Relaxed structures from a DFT study of Si on Ga's site at the P core of the 90° Shockley partial in GaP (F-43m)

They can include metastable forms and reference structures, such as a clean host or a free molecule. Learned potentials proposed many of the starting structures, and made any amorphous part.

The defect in the dipole's cell (Ga287P288Si, charge -3), relaxed in r2SCAN:
576
Lattice="18.8726 -18.9398 0.0166 21.1277 18.9398 -0.0294 0 0 15.4207" pbc="T T T"
P 19.637 -16.182 0.022
Ga 21.835 -15.381 0.022
P 15.048 -13.049 0.018
P 21.743 -13.016 0.015
Ga 17.276 -12.245 0.018
Ga 23.935 -12.189 0.007
P 10.553 -9.891 0.021
P 17.267 -9.872 0.013
P 23.914 -9.84 0.006
Ga 19.497 -9.079 0.011
P 19.548 -6.714 0.007
P 26.149 -6.722 0.006
Ga 8.269 -5.883 0.02
Ga 15.096 -5.911 0.006
Ga 21.779 -5.912 0.003
Ga 28.347 -5.931 0.008
P 21.885 -3.554 0.006
P 28.441 -3.609 0.013
P 34.836 -3.628 0.035
P 8.183 -3.519 0.02
P 15.223 -3.547 0.002
Ga 3.665 -2.755 0.021
Ga 17.492 -2.761 0.006
Ga 24.112 -2.745 0.006
P 17.82 -0.411 0.007
P 24.381 -0.396 0
P 36.722 -0.426 0.011
Ga 34.426 0.259 0.028
Ga 1.073 0.393 0.027
Ga 20.052 0.401 -0.004
P 34.029 2.645 0.002
P 27.03 2.724 0.001
P 20.324 2.757 0.002
P 13.808 2.894 -0.003
Ga 29.356 3.449 0.042
Ga 36.239 3.512 -0.007
Ga 16.001 3.61 0.003
Ga 22.57 3.555 0.004
P 22.679 5.919 0.001
P 29.403 5.852 0.021
P 16.072 5.952 0.004
Ga 31.663 6.634 0
Ga 18.279 6.725 -0.002
Ga 24.924 6.7 0.005
P 18.298 9.075 -0.001
P 24.955 9.07 0
Ga 13.88 9.838 0.01
Ga 20.508 9.87 -0.005
Ga 27.195 9.859 0.007
P 13.834 12.171 0.026
P 20.469 12.226 -0.008
P 27.168 12.232 -0.004
Ga 16.035 12.985 0.001
Ga 22.682 13.02 -0.009
P 22.582 15.378 -0.014
Ga 18.121 16.163 -0.001
Ga 30.642 -2.791 0.07
P 31.044 -0.528 0.143
P 3.323 -0.399 0.078
Ga 7.6 0.394 0.055
Ga 13.381 0.594 0.24
Ga 11.16 0.591 1.302
P 11.773 -3.434 1.795
P 10.548 2.838 1.831
P 16.309 -16.187 1.942
Ga 18.516 -15.385 1.948
P 18.419 -13.02 1.943
P 25.04 -12.975 1.919
Ga 13.894 -12.282 1.947
Ga 20.632 -12.229 1.941
P 13.905 -9.883 1.938
P 20.608 -9.866 1.937
P 27.221 -9.846 1.916
Ga 16.146 -9.081 1.943
Ga 22.82 -9.065 1.937
Ga 29.441 -9.104 1.922
P 29.442 -6.778 1.909
P 16.196 -6.704 1.945
P 22.857 -6.709 1.933
P 9.454 -6.642 1.942
Ga 18.443 -5.919 1.939
Ga 25.071 -5.918 1.933
Ga 11.712 -5.825 1.879
P 18.564 -3.554 1.947
P 25.168 -3.567 1.924
Ga 20.812 -2.751 1.938
Ga 27.386 -2.782 1.92
Ga 14.121 -2.701 1.91
P 21.084 -0.396 1.946
P 27.655 -0.44 1.887
Ga 23.331 0.411 1.93
Ga 37.799 0.39 1.911
P 4.071 2.765 1.931
P 17.034 2.757 1.931
P 23.665 2.762 1.936
Ga 32.829 3.361 1.933
Ga 25.954 3.527 1.941
Ga 6.237 3.616 1.897
Ga 19.249 3.555 1.934
Ga 12.708 3.686 1.899
P 32.787 5.798 1.925
P 19.357 5.916 1.927
P 26.04 5.904 1.935
P 12.755 6.017 1.918
Ga 14.976 6.728 1.927
Ga 21.58 6.715 1.928
Ga 8.365 6.755 1.877
P 14.983 9.067 1.933
P 21.614 9.078 1.925
P 28.332 9.061 1.936
Ga 17.19 9.853 1.927
Ga 23.842 9.873 1.926
P 17.149 12.195 1.923
P 23.815 12.239 1.923
Ga 19.346 13.008 1.919
Ga 26.044 13.045 1.926
P 19.256 15.358 1.914
Ga 21.441 16.167 1.913
P 21.157 18.528 1.92
Ga 9.441 -9.046 1.951
Ga 31.632 -5.957 1.982
P 31.61 -3.633 2.039
P 4.836 -3.529 1.955
Ga 7.065 -2.684 1.986
Ga 33.776 -2.742 1.961
P 33.354 -0.463 1.967
P 14.627 -0.382 1.983
Ga 4.463 0.408 1.99
Ga 16.823 0.393 1.958
P 30.484 2.608 1.979
Ga 28.308 6.662 1.956
P 6.75 -0.325 2.107
Ga 29.972 0.234 2.073
P 11.311 -0.348 3.526
Ga 34.559 0.347 3.73
Ga 26.115 -9.095 3.847
P 12.816 -6.642 3.84
Ga 28.344 -6.046 3.845
P 28.352 -3.739 3.83
Ga 10.755 -2.645 3.774
Ga 26.626 0.362 3.795
P 13.731 2.777 3.817
P 7.279 2.895 3.846
Ga 15.943 3.546 3.85
Ga 36.296 3.542 3.842
Ga 9.474 3.668 3.776
P 9.465 6.008 3.798
Ga 31.678 6.649 3.848
Ga 11.669 6.767 3.848
P 11.665 9.1 3.849
P 20.459 12.214 3.847
P 27.223 12.291 3.848
Ga 22.672 13.012 3.848
P 22.571 15.37 3.844
Ga 18.159 16.169 3.845
P 19.644 -16.177 3.877
Ga 21.845 -15.38 3.878
P 15.075 -13.026 3.871
P 21.742 -13.019 3.869
Ga 17.297 -12.233 3.871
Ga 23.943 -12.223 3.86
P 10.558 -9.881 3.874
P 17.279 -9.865 3.868
P 23.909 -9.87 3.86
Ga 19.505 -9.075 3.865
Ga 12.79 -9.041 3.858
P 26.126 -6.759 3.853
P 19.55 -6.712 3.864
Ga 15.082 -5.88 3.873
Ga 21.773 -5.909 3.86
Ga 8.342 -5.779 3.875
P 21.896 -3.552 3.86
P 34.871 -3.614 3.857
P 15.175 -3.508 3.882
P 8.364 -3.362 3.881
Ga 3.646 -2.763 3.873
Ga 24.125 -2.753 3.852
Ga 17.465 -2.744 3.874
P 3.326 -0.402 3.877
P 17.795 -0.394 3.93
P 24.387 -0.402 3.856
P 36.806 -0.412 3.862
Ga 1.096 0.401 3.863
Ga 13.518 0.393 3.892
Ga 20.041 0.403 3.894
P 27.07 2.708 3.871
P 34.086 2.707 3.852
P 20.329 2.76 3.863
Ga 29.428 3.407 3.916
Ga 22.573 3.562 3.86
P 29.427 5.826 3.892
P 16.04 5.906 3.852
P 22.687 5.929 3.855
Ga 18.254 6.696 3.853
Ga 24.933 6.716 3.856
P 18.284 9.051 3.85
P 24.975 9.093 3.852
Ga 13.886 9.84 3.859
Ga 20.496 9.857 3.851
Ga 27.22 9.9 3.853
P 13.867 12.171 3.869
Ga 16.059 12.988 3.853
Ga 30.493 -2.883 3.974
Ga 7.734 0.588 4.107
P 29.954 -0.594 4.444
Ga 9.95 0.584 5.171
P 27.888 -0.57 5.546
Ga 27.382 -2.86 5.74
P 33.567 -0.445 5.669
P 10.518 2.834 5.686
Ga 8.368 6.746 5.74
P 16.316 -16.18 5.812
Ga 18.527 -15.383 5.811
P 18.423 -13.017 5.803
P 25.037 -12.973 5.801
Ga 13.942 -12.23 5.797
Ga 20.637 -12.229 5.799
P 20.609 -9.865 5.796
P 13.926 -9.849 5.786
P 27.223 -9.849 5.774
Ga 16.165 -9.066 5.794
Ga 22.821 -9.066 5.784
Ga 29.436 -9.089 5.796
Ga 9.442 -9.044 5.8
P 29.44 -6.758 5.808
P 16.212 -6.698 5.79
P 22.857 -6.711 5.788
P 9.452 -6.642 5.802
Ga 31.654 -6.01 5.816
Ga 18.457 -5.915 5.795
Ga 25.073 -5.931 5.775
Ga 11.708 -5.826 5.785
P 31.633 -3.683 5.845
P 4.813 -3.552 5.794
P 18.581 -3.555 5.79
P 25.162 -3.583 5.783
P 11.759 -3.431 5.784
Ga 20.829 -2.751 5.79
Ga 33.774 -2.806 5.761
Ga 7.028 -2.699 5.791
Ga 14.077 -2.679 5.831
P 21.134 -0.399 5.8
Ga 4.307 0.4 5.837
Ga 16.66 0.404 5.847
Ga 23.369 0.414 5.789
Ga 37.839 0.403 5.781
P 4.062 2.77 5.796
P 17.008 2.756 5.786
P 23.673 2.767 5.784
Ga 19.236 3.547 5.782
Ga 25.955 3.536 5.773
Ga 32.945 3.514 5.788
Ga 6.238 3.617 5.796
Ga 12.716 3.595 5.754
P 19.349 5.91 5.781
P 26.041 5.911 5.782
P 32.843 5.894 5.782
P 12.743 5.955 5.768
Ga 14.96 6.704 5.778
Ga 21.574 6.71 5.779
Ga 28.304 6.683 5.79
P 14.979 9.047 5.781
P 21.61 9.072 5.778
P 28.33 9.074 5.782
Ga 17.189 9.837 5.777
Ga 23.837 9.865 5.777
P 17.156 12.182 5.774
P 23.808 12.228 5.773
Ga 19.353 13.005 5.779
Ga 26.034 13.029 5.77
P 19.268 15.36 5.773
Ga 21.455 16.173 5.779
P 21.208 18.54 5.79
P 6.495 -0.381 5.865
P 30.704 2.673 5.86
P 14.368 -0.323 5.951
Ga 31.382 0.359 6.038
P 9.8 -0.371 7.377
Ga 10.405 -2.668 7.623
Ga 34.553 0.337 7.614
Ga 26.851 0.363 7.603
Ga 9.49 3.637 7.63
P 19.645 -16.175 7.746
Ga 21.842 -15.375 7.74
P 15.069 -13.024 7.733
P 21.748 -13.009 7.729
Ga 17.296 -12.23 7.733
Ga 23.941 -12.182 7.717
P 10.559 -9.869 7.733
P 17.278 -9.859 7.728
P 23.922 -9.831 7.715
Ga 12.8 -9.062 7.717
Ga 19.508 -9.069 7.725
Ga 26.136 -9.057 7.696
P 12.843 -6.679 7.695
P 19.56 -6.704 7.728
P 26.167 -6.706 7.705
Ga 8.27 -5.881 7.731
Ga 15.1 -5.904 7.719
Ga 21.792 -5.904 7.723
Ga 28.372 -5.916 7.721
P 28.463 -3.574 7.706
P 34.861 -3.645 7.683
P 8.182 -3.517 7.732
P 15.225 -3.541 7.714
P 21.908 -3.544 7.72
Ga 3.672 -2.755 7.739
Ga 17.495 -2.756 7.719
Ga 24.142 -2.736 7.704
P 17.821 -0.406 7.72
P 24.519 -0.396 7.658
P 36.782 -0.424 7.698
Ga 20.054 0.403 7.71
P 27.108 2.724 7.674
P 34.079 2.694 7.723
P 7.331 2.782 7.703
P 20.323 2.76 7.71
P 13.804 2.893 7.705
Ga 29.433 3.458 7.735
Ga 36.297 3.542 7.718
Ga 15.996 3.612 7.712
Ga 22.568 3.56 7.704
P 22.677 5.923 7.707
P 29.427 5.86 7.71
P 9.459 5.981 7.663
P 16.069 5.953 7.708
Ga 11.664 6.742 7.697
Ga 18.277 6.724 7.708
Ga 24.922 6.704 7.706
Ga 31.679 6.666 7.71
P 11.659 9.09 7.71
P 18.299 9.072 7.707
P 24.955 9.073 7.706
Ga 13.888 9.812 7.712
Ga 20.509 9.868 7.707
Ga 27.193 9.865 7.708
P 13.852 12.142 7.73
P 20.474 12.223 7.705
P 27.168 12.236 7.703
Ga 16.053 12.957 7.698
Ga 22.687 13.02 7.705
P 22.59 15.377 7.707
Ga 18.149 16.151 7.695
Ga 30.704 -2.882 7.831
P 3.342 -0.398 7.807
Ga 1.103 0.401 7.772
Ga 7.599 0.394 7.769
Ga 13.378 0.594 7.951
P 31.301 -0.602 8.24
Ga 11.159 0.589 9.013
P 33.323 -0.598 9.367
P 11.773 -3.432 9.506
P 10.547 2.836 9.541
P 25.04 -12.971 9.631
P 27.215 -9.849 9.623
Ga 22.832 -9.055 9.646
Ga 25.106 -5.889 9.624
Ga 11.711 -5.823 9.591
P 25.195 -3.543 9.638
Ga 33.778 -2.907 9.616
Ga 27.426 -2.796 9.638
Ga 14.12 -2.7 9.621
Ga 20.823 -2.743 9.644
P 21.13 -0.392 9.634
P 27.73 -0.448 9.61
Ga 23.403 0.406 9.596
P 4.075 2.768 9.648
P 17.032 2.761 9.639
P 23.679 2.762 9.62
Ga 32.81 3.382 9.646
Ga 25.965 3.52 9.613
Ga 6.239 3.618 9.611
Ga 19.249 3.558 9.641
Ga 12.709 3.677 9.611
P 32.785 5.81 9.633
P 19.356 5.919 9.638
P 26.045 5.9 9.623
P 12.761 6.005 9.633
Ga 8.366 6.748 9.589
Ga 14.981 6.719 9.638
Ga 21.58 6.715 9.637
Ga 28.305 6.68 9.639
P 14.99 9.055 9.641
P 21.615 9.078 9.637
P 28.33 9.072 9.633
Ga 17.195 9.848 9.635
Ga 23.843 9.872 9.636
P 17.157 12.192 9.631
P 23.817 12.237 9.636
Ga 19.352 13.005 9.631
Ga 26.046 13.043 9.638
P 19.252 15.357 9.628
Ga 21.438 16.169 9.628
P 21.133 18.529 9.64
P 16.31 -16.186 9.674
Ga 18.522 -15.381 9.672
P 18.421 -13.017 9.661
Ga 13.896 -12.278 9.66
Ga 20.637 -12.223 9.656
P 13.906 -9.881 9.652
P 20.618 -9.859 9.652
Ga 16.147 -9.079 9.656
Ga 29.425 -9.115 9.664
Ga 9.442 -9.042 9.664
P 16.198 -6.702 9.658
P 22.89 -6.698 9.656
P 29.398 -6.748 9.71
P 9.453 -6.639 9.654
Ga 31.664 -6.068 9.707
Ga 18.445 -5.915 9.652
P 31.639 -3.778 9.745
P 4.838 -3.531 9.672
P 18.572 -3.55 9.657
Ga 7.067 -2.685 9.701
P 14.626 -0.382 9.692
Ga 4.471 0.41 9.716
Ga 16.821 0.397 9.668
Ga 37.765 0.39 9.654
P 30.458 2.658 9.703
P 6.756 -0.326 9.825
Ga 29.947 0.313 9.894
P 11.312 -0.349 11.238
Ga 10.756 -2.646 11.486
P 24.417 -0.39 11.547
P 36.616 -0.43 11.51
Ga 26.67 0.39 11.541
P 13.736 2.77 11.528
Ga 9.476 3.662 11.487
P 9.465 6.002 11.509
Ga 18.129 16.167 11.547
P 19.649 -16.175 11.595
Ga 21.85 -15.371 11.592
P 15.041 -13.063 11.585
P 21.752 -13.006 11.582
Ga 17.273 -12.254 11.586
Ga 23.956 -12.204 11.573
P 10.555 -9.888 11.587
P 17.269 -9.88 11.579
P 23.933 -9.837 11.572
Ga 19.499 -9.081 11.577
Ga 26.153 -9.08 11.562
Ga 12.785 -9.047 11.573
P 19.554 -6.716 11.574
P 26.218 -6.698 11.569
P 12.813 -6.646 11.551
Si 28.365 -5.958 11.579
Ga 15.077 -5.882 11.583
Ga 21.779 -5.904 11.571
Ga 8.342 -5.781 11.588
P 28.428 -3.697 11.583
P 34.849 -3.629 11.576
P 15.175 -3.509 11.591
P 21.904 -3.547 11.567
P 8.365 -3.364 11.594
Ga 3.64 -2.764 11.587
Ga 17.465 -2.743 11.58
Ga 24.134 -2.738 11.567
P 3.311 -0.404 11.59
P 17.806 -0.393 11.63
Ga 34.255 0.268 11.565
Ga 1.074 0.398 11.582
Ga 13.521 0.388 11.602
Ga 20.058 0.402 11.582
P 33.998 2.648 11.562
P 27.037 2.74 11.563
P 20.335 2.759 11.564
P 7.282 2.893 11.558
Ga 15.946 3.546 11.562
Ga 29.352 3.493 11.625
Ga 36.236 3.496 11.562
Ga 22.582 3.555 11.556
P 16.044 5.906 11.567
P 22.691 5.923 11.559
P 29.399 5.879 11.583
Ga 31.666 6.64 11.57
Ga 11.671 6.748 11.559
Ga 18.257 6.699 11.566
Ga 24.938 6.708 11.556
P 11.674 9.083 11.561
P 18.284 9.056 11.566
P 24.977 9.086 11.558
Ga 13.903 9.804 11.579
Ga 20.497 9.858 11.564
Ga 27.22 9.896 11.563
P 13.883 12.124 11.6
P 20.458 12.216 11.563
P 27.224 12.287 11.559
Ga 16.063 12.976 11.561
Ga 22.671 13.011 11.56
P 22.563 15.369 11.558
Ga 30.644 -2.837 11.657
P 30.988 -0.567 11.718
Ga 7.74 0.587 11.821
Ga 9.953 0.584 12.884
P 29.4 -6.737 13.446
P 10.522 2.832 13.398
P 16.282 -16.201 13.514
Ga 18.5 -15.398 13.516
P 18.41 -13.029 13.512
P 25.037 -12.973 13.512
Ga 13.882 -12.292 13.51
Ga 20.628 -12.232 13.509
P 13.901 -9.892 13.495
P 20.61 -9.866 13.504
P 27.218 -9.855 13.492
Ga 16.142 -9.092 13.503
Ga 22.824 -9.06 13.498
Ga 29.423 -9.1 13.48
Ga 9.441 -9.05 13.514
P 16.199 -6.716 13.497
P 22.879 -6.702 13.488
P 9.452 -6.647 13.513
Ga 31.654 -6 13.514
Ga 18.444 -5.925 13.499
Ga 25.094 -5.892 13.513
Ga 11.707 -5.829 13.496
P 4.812 -3.557 13.503
P 18.573 -3.562 13.495
P 25.177 -3.549 13.498
P 11.76 -3.433 13.494
Ga 20.821 -2.754 13.494
Ga 27.403 -2.785 13.521
Ga 33.792 -2.8 13.519
Ga 7.027 -2.701 13.501
Ga 14.078 -2.68 13.54
P 33.365 -0.534 13.536
P 21.125 -0.403 13.497
P 27.683 -0.444 13.468
Ga 4.306 0.398 13.542
Ga 23.359 0.412 13.482
Ga 37.704 0.366 13.467
P 30.439 2.615 13.536
P 4.066 2.769 13.505
P 17.014 2.755 13.496
P 23.66 2.766 13.492
Ga 32.778 3.341 13.513
Ga 19.244 3.544 13.49
Ga 25.934 3.543 13.495
Ga 6.239 3.616 13.506
Ga 12.722 3.586 13.464
P 32.777 5.786 13.492
P 12.751 5.943 13.475
P 19.354 5.909 13.491
P 26.034 5.915 13.494
Ga 8.368 6.737 13.451
Ga 14.966 6.701 13.496
Ga 21.58 6.704 13.488
Ga 28.295 6.689 13.513
P 14.983 9.044 13.51
P 21.612 9.068 13.488
P 28.326 9.077 13.497
Ga 17.188 9.848 13.493
Ga 23.841 9.858 13.487
P 17.148 12.195 13.496
P 23.808 12.223 13.484
Ga 19.343 13.015 13.489
Ga 26.034 13.023 13.482
P 19.239 15.368 13.484
Ga 21.428 16.176 13.483
P 21.123 18.538 13.474
P 31.643 -3.709 13.571
P 6.493 -0.383 13.573
Ga 29.983 0.211 13.636
Ga 16.668 0.402 13.552
P 14.374 -0.325 13.66
P 9.801 -0.372 15.088
Ga 10.406 -2.669 15.333
Ga 9.491 3.637 15.34
Ga 12.791 -9.076 15.424
Ga 26.126 -9.067 15.419
P 12.839 -6.689 15.403
Ga 26.636 0.372 15.383
P 7.333 2.782 15.411
P 9.46 5.98 15.374
Ga 11.666 6.743 15.39
P 11.66 9.088 15.391
